Task: estimate the r²SCAN with the gap of HSE06, with independent particles result for tetragonal Ag2MgGeTe4 (I-4, No. 82).
Answer: film extinction coefficient at 248 nm 1.63 and film RI at 248 nm 2.52

Task: estimate the r²SCAN with the gap of HSE06, with independent particles result for orthorhombic BiAlS3 (Pnma, No. 62).
Answer: film extinction coefficient at 248 nm 2.44 and film RI at 248 nm 2.80

Q: What does r²SCAN with the gap of HSE06, with independent particles give for hexagonal MoSi2N4 (P6_3/mmc, No. 194)?
A: The film extinction coefficient at 248 nm is 1.19 and the film RI at 248 nm is 2.05.

Task: estimate the r²SCAN+U with the gap of HSE06, with independent particles result for monoclinic TiNbO4 (C2/m, No. 12).
Answer: film extinction coefficient at 248 nm 1.47 and film RI at 248 nm 2.95

Q: What does r²SCAN with the gap of HSE06, with independent particles give for monoclinic Tl2Ti2O7 (P2_1/c, No. 14)?
A: The film extinction coefficient at 248 nm is 1.44 and the film RI at 248 nm is 3.04.